| Crystal | Space group | System | Method | Remark | Result |
|---|---|---|---|---|---|
| C2H6Zn | P21/c | - | HSE06+D3 | - | lowest optical phonon at the zone centre (negative if imaginary) 43.34 cm⁻¹ |
| ordered Cd0.75Zn0.25Te | R3m | - | SevenNet-l3i5 (machine-learned potential) | - | lowest optical phonon at the zone centre (negative if imaginary) 23.73 cm⁻¹ |
| Ta3PdAu2Zn6 | Cmmm | - | PET-OMat-S (machine-learned potential) | - | lowest optical phonon at the zone centre (negative if imaginary) 42.77 cm⁻¹ |
| SnTe2 | P-3m1 | - | optB88-vdW | - | lowest optical phonon at the zone centre (negative if imaginary) 88.66 cm⁻¹ |
| ZrTi3Se8 | R-3m | - | HSE06+D3(BJ) | - | lowest optical phonon at the zone centre (negative if imaginary) -123.9 cm⁻¹ |
| Rb2AsSiH | P21/m | - | PET-MAD-S 1.6 (machine-learned potential) | - | lowest optical phonon at the zone centre (negative if imaginary) 49.90 cm⁻¹ |
| GaCoW4S8 | F-43m | - | MACE-MPA-0 (machine-learned potential) | - | lowest optical phonon at the zone centre (negative if imaginary) 92.35 cm⁻¹ |
| Pt5Ag | P-62m | - | PBEsol | - | lowest optical phonon at the zone centre (negative if imaginary) 53.37 cm⁻¹ |
| ZnAg4Sr | P-6m2 | - | HISS | - | lowest optical phonon at the zone centre (negative if imaginary) 55.18 cm⁻¹ |
| Pt5YAs | P4/mmm | - | PET-OMat-S (machine-learned potential) | - | lowest optical phonon at the zone centre (negative if imaginary) 74.57 cm⁻¹ |
| GaNiFeTi | F-43m | - | r²SCAN | not the ground state | lowest optical phonon at the zone centre (negative if imaginary) 206.6 cm⁻¹ |
| BiScY2S6 | C2/m | - | SevenNet-0 (machine-learned potential) | - | lowest optical phonon at the zone centre (negative if imaginary) 47.72 cm⁻¹ |
| Hg2U | P6/mmm | +1.2% equibiaxial strain in (0001) | PBEsol | - | lowest optical phonon at the zone centre (negative if imaginary) 49.65 cm⁻¹ |
| C10H8Br2Cl2N2Pt | P-1 | under 1 GPa pressure | HSE06+D3(BJ) | - | lowest optical phonon at the zone centre (negative if imaginary) 43.17 cm⁻¹ |
| NaBa2O6Br | Fm-3m | - | PBEsol | - | lowest optical phonon at the zone centre (negative if imaginary) 103.3 cm⁻¹; birefringence (extraordinary less ordinary index) 0.000 |
| Li3MoO3H3 | R3 | - | PET-OMAD-S (machine-learned potential) | - | lowest optical phonon at the zone centre (negative if imaginary) 214.4 cm⁻¹ |